one calcium atom on an unsupported, defect-free monolayer of 1H-WS2, activated state for permeation through the membrane | r2SCAN+rVV10 | deformation energy of the sheet 8.73 eV
encounter complex for gas-phase conversion of Ni(CH2CHCH2)2 and AlCl3 into Ni(CH2CHCH2)Cl and Al(CH2CHCH2)Cl2 by ligand exchange, S = 0 | PW6B95-D3(BJ)//ωB97X-D3(BJ) (remark: not checked against measurements) | ΔH(298 K) relative to separated reactants -77.5 kJ/mol
monoclinic HfZrO4 in Pc, Si–N defect pair (Si(Hf)–N(O)), atomically ordered alloy, global-minimum geometry for each charge state q | DFT-r2SCAN (remark: not checked against measurements) | relaxation volume in charge state +2 with the Fermi level at the valence band maximum 2.5 Å^3 | relaxation volume for q = +2, EF at the CBM 6.6 Å^3
clean Ru(0001) surface, C atom (in C5H5Ru; bonded to H, 2 C and Ru; one of 5 alike) of the adsorbed product of the step RuCp2 → Ru(C5H5)* + C5H5*, coverage 0.99 × 10¹⁴ cm⁻² | r2SCAN ΔSCF on r2SCAN+rVV10 geometries (remark: not checked against measurements; the product may have lower forms) | C 1s core-level shift (CLS) referenced to C with one H, 2 C and one Ru as neighbors in the free ruthenocene molecule, with the adsorbate-free substrate's work function added -0.51 eV | initial-state part of the C 1s shift (relative to C bonded to H, 2 C and Ru in gaseous RuCp2, after adding the adsorbate-free surface's work function) 1.67 eV | final-state (screening) part of the C 1s shift (relative to C bonded to H, 2 C and Ru in gaseous RuCp2, after adding the adsorbate-free surface's work function) -2.18 eV
methylated a-SiO2 slab modeling SiOCH, bearing 2.8 Si-CH3 groups and 1.4 OH groups per nm², reaction O-H* + Zr(NMe2)4 → O-Zr(NMe2)3* + HNMe2 (Zr(NMe2)4 = tetrakis(dimethylamido)zirconium), 10 Pa gas pressure, 1.45 nm² cell | transition-state theory on r2SCAN+rVV10 (remark: this method missed its lab check on sticking probabilities; an upper limit; no saddle was found; one patch of a glass that a learned potential made; the slab may have a lower form) | log10 of the reaction probability per surface collision at 250 °C 0.0
the gas-phase reaction WBr5 + H2 → WHBr4 + HBr | r2SCAN-D4//PBE0-D3(BJ) (remark: not checked against measurements; spin-orbit coupling is treated only roughly) | reaction enthalpy at 298 K 82.1 kJ/mol
gaseous TaF4(SMe), name: tetrafluoro(methanethiolato)tantalum | binary-encounter-Bethe (BEB) theory on Hartree-Fock orbitals with an ωB97M-V threshold (remark: not checked against measurements; Hartree-Fock's electronic state may differ from DFT's) | maximum total electron-impact ionization cross section 12.5 Å² | electron energy E_max at peak ionization cross section 96 eV
layered hexagonal (held flat) Al0.75Sc0.25N with B on 8.33% of the cation sites, clamped to the wurtzite phase's (0001) plane at -1% biaxial strain, one quasi-random Al32Sc12B4N48 cell | r2SCAN+rVV10 (remark: not checked against measurements) | energy relative to the wurtzite film 247.5 meV per formula unit